crystal	case	functional	remark	gain of s electrons in the atom's sphere (relative to the same atom without the defect)
a-InGaZnO4 (low density, 4.75 g/cc)	In atom (with a share of the trapped electrons; neighbours O at 2.16, 2.19 and 2.23 Å; nearest metal Zn at 2.62 Å; 1.71 Å from the defect) at an O vacancy holding one H (charge -1; as H on metal; the missing O was bonded to 1 In, 1 Ga and 1 Zn; nearest metals In at 1.7 Å, Zn at 1.8 Å, Ga at 2.3 Å, In at 3.7 Å and In at 4.2 Å)	DFT-r2SCAN	a learned potential made the glass; metals trap two of the electrons, and in HSE06 such forms are almost never as stable as charge +1	0.20